Simulation summary

- MgZnO2 (Pmc21) with Ge on 12.5% of the Zn sites (2.6×10²¹ cm⁻³), ordered alloy, periodic array of neutral dopants, at the undoped r2SCAN lattice, third-lowest competing form, site symmetry m: r²SCAN (remark: not checked against measurements) energy relative to the preferred form with site symmetry m 0.47 eV, mean nearest-neighbor distance of Ge 2.111 Å, shortest nearest-neighbor distance of Ge 2.046 Å, longest nearest-neighbor distance of Ge 2.172 Å, displacement of Ge from the lattice site 0.07 Å